{"compound": "TaNbP2", "space_group": "No. 44", "method": "r2SCAN", "remark": "doubtful", "shear modulus (Hill average) [GPa]": 112.0, "Young's modulus (Hill average) [GPa]": 284.0, "Poisson's ratio (Hill average)": 0.268, "longitudinal speed of sound in a polycrystal [km/s]": 6.338, "transverse speed of sound in a polycrystal [km/s]": 3.569, "elastic Debye temperature [K]": 470.6}